crystal & symmetry & system & theory & remark & result & experiment \\
\hline
Ru3Ga4 & C2/m & - & PET-MAD-S 1.6 (machine-learned potential) & - & energy of formation -0.04 eV/atom & - \\
Pb2MnTeO6 & I4/mmm & - & PBE+U & - & largest spin moment on one atom 4.560 μB & - \\
Hf3MoN4 & Cmmm & - & r2SCAN+D3(BJ)-ATM & - & bulk modulus 291 GPa & - \\
RhCo3 & Pmm2 & +3% uniaxial strain along [001] & PBE & - & calculated band gap 0.00 eV & - \\
graphite (C) & P6_3/mmc & (0001) plane strained biaxially by +2% & GFN1-xTB (tight binding) & without LO-TO splitting & top optical phonon 1306 cm-1 & unstrained C (graphite, P63/mmc): highest zone-centre phonon 1588 cm⁻¹ (E1u infrared-active mode, infrared spectroscopy) \\
BaSrTi2O6 & Cm & (001) plane strained biaxially by +1.5% & PBEsol & - & volume 12.5 Å³/atom & - \\
Cd3HgS4 & P-43m & - & PET-OMAD-S (machine-learned potential) & - & volume 24.9 Å³/atom & - \\
ScBN2 & P-6m2 & - & LDA & - & energy of formation 0.01 eV/atom & - \\
CsSnBrI2 perovskite & P4/mmm & (001) plane strained biaxially by +0.75% & PET-OMAD-S (machine-learned potential) & - & volume 43.8 Å³/atom & - \\
CuAu-ordered GaAlAs2 & P-4m2 & -1.5% biaxial strain in the (001) plane, other dimensions held & PBEsol+D3 & - & hole mass (harmonic mean over directions) 0.146 m_e & - \\
Co3Ni3Sb2 & P4mm & - & PBEsol & - & volume 12.3 Å³/atom & - \\
GaBAsSb & R3m & at 7.5 GPa & PET-OMAD-S (machine-learned potential) & - & volume 17.8 Å³/atom & - \\
TiO2 & P3_221 & - & PBE & - & energy of formation -2.98 eV/atom & TiO2 (rutile, P42/mnm): formation enthalpy -944 kJ/mol (298 K) \\
Cd3Hg3SSe5 & P3m1 & - & optB88-vdW & - & energy of formation -0.39 eV/atom & - \\
rock-salt CoO & Fm-3m & - & PET-OMat-S (machine-learned potential) & not the ground state & longitudinal speed of sound in a polycrystal 6.356 km/s; transverse speed of sound in a polycrystal 3.308 km/s; elastic Debye temperature 513.8 K & longitudinal speed of sound 6.56 km/s (293 K), transverse speed of sound 3.343 km/s (rock salt, single crystal, 300 K, Hill average from single-crystal constants, resonance), Debye temperature 524 K (rock salt, single crystal, 300 K, from elastic constants, resonance) \\
KLaO2 & R-3m & - & r²SCAN & - & lowest optical phonon at the zone centre (negative if imaginary) 91.93 cm⁻¹ & - \\